Calculated properties

Calculations on BeCdHgSe3 (beryllium cadmium mercury selenide) (space group P3m1) with r2SCAN meta-GGA yield a computed largest gap near EF of 0.647 eV and a computed energy gap between occupied and unoccupied states of 0.647 eV.

Calculations on a two-dimensional crystal of Bi1 Sb1 Sn1 Te4 (space group C2/m) (1-layer) with r2SCAN meta-GGA yield a directional harmonic mean hole mass ⟨1/mh*⟩⁻¹ of 0.188 m_e.

With DFT (PBEsol), we obtain for As1 Bi1 P2 Pd4 Sr2 (space group Amm2) a density of states N(E) averaged over approximately EF ± 0.4 eV of 0.398 states/eV per atom and a mixing energy relative to SrPd2AsP and SrPd2BiP in the I4mm structure of -1.313 meV atom⁻¹.

Calculations on a two-dimensional crystal of S1 Te1 W1 (space group C2/m) (1-layer) with PBE+D3(BJ) yield a directional harmonic mean hole mass ⟨1/mh*⟩⁻¹ of 1.798 m_e.

Calculations on InGaAlP3 (indium gallium aluminum phosphide) (space group P3m1) with PET-OMAD-S+D3(BJ) (machine-learned potential) yield a B0 of 79 GPa.

With r2SCAN meta-GGA, we obtain for the point defect Pb_Ag in alpha′-Ag3In (site fraction 1/24) (remark: doubtful) a substitution energy of 0.6 eV.

With DFT (PBE), we obtain for a (11-20)-oriented ordered AlP0.8As0.2 surface (space group R3m) (7.8 Å thick film) an ionization potential (IP) of 5.7 eV.

Calculations on ordered Al0.5Ga0.5H3 (space group Imma) with r2SCAN meta-GGA yield a formation energy per atom of 0.1 eV/atom.

With PET-OMat-S (machine-learned potential), we obtain for C1 Ge1 Si4 (space group Imm2) a G_VRH of 64.61 GPa, a VRH-averaged elastic modulus E of 159.8 GPa, a Hill-averaged Poisson ratio of 0.237, an empirically predicted hardness HV of 9.757 GPa, a polycrystalline longitudinal elastic wave velocity vl of 7.710 km/s and a transverse elastic wave velocity in the polycrystal of 4.527 km/s.

With DFT-LDA, we obtain for Co5O8 (space group F-43m) a maximum local spin moment of 2.463 Bohr magnetons.

With PBE+D3(BJ), we obtain for a two-dimensional crystal of Hf1 Se2 Te2 Zr1 (space group P2/m) (2-layer-thick film) a cleavage energy of 0.5 J m-2.

Calculations on the point defect Se_Cl (site 2 of 2) in Cl2 Cs1 O6 Rb1 (space group R3m) (site fraction 1/6) with DFT (PBE) yield a total magnetization of the cell of 1.002 Bohr magnetons and a maximum local spin moment of 0.198 Bohr magnetons.